r2SCAN+rVV10 gives Rb2PdP2 (Cmcm) a formation enthalpy of -0.62 eV per atom.
PBEsol predicts that CsPt4P2 (#65) has a line resistivity at 8 nm linewidth and 300 K (square cross-section) of 45.9 μΩ cm.
r2SCAN predicts that TiNbRu2 (Fm-3m) has a net magnetization of 0.00 μB/atom.
r2SCAN+rVV10 gives BiOBrCl2 (#12) a net magnetization of 0.00 μB/atom.
HSE06 gives CuAuH2S2 (#13) a calculated direct gap Eg^dir of 2.95 eV.
r2SCAN+rVV10 predicts that MgRhSeCl3 (P21/m) has a splitting between the top two valence bands at the VBM of 0.68 eV, a smallest splitting between the lowest and next conduction bands near the conduction band minimum of 0.29 eV, a minimum splitting between the top two valence bands near the VBM of 0.60 eV, a smallest principal electron effective mass in the layer plane of 0.52 m0 and a ratio of maximum to minimum in-plane electron effective mass of 95.3.
r2SCAN predicts that Li2Ge2O5 (lithium digermanate) (#37) has a volume of 12.5 A^3/atom.
r2SCAN+rVV10 predicts that AlGeS3 (#148) has a net magnetization of 0.00 μB/atom.
HSE06 predicts that BiMg2O2(PO4) (#63) (remark: without LO-TO splitting) has a highest Γ-point phonon frequency of 1159 cm^-1.
r2SCAN+rVV10 gives LaCuSb2 (P4/nmm) a spin polarization P of the electric current (P < 0 for minority spin) of 0.0 %.
HSE06 predicts that Na5Sr4Nb7O24 (#146) has a calculated direct gap Eg^dir of 4.33 eV.
r2SCAN predicts that Pd2AgHg (I4/mmm) has a net magnetization of 0.00 μB/atom.